Computed values

r2SCAN+rVV10 predicts that C11H17NO5 (space group P21, No. 4) has an n-type DOS effective mass of 15 m_e, a conduction-band effective DOS at 300 K of 1.5e+21 cm^-3, an energy separation to the next conduction band of 0.00 eV, a hole eff. mass of 17 m_e, a hole density-of-states effective mass of 9.3 m_e and an effective density of states for holes at T = 300 K of 7.2e+20 cm^-3.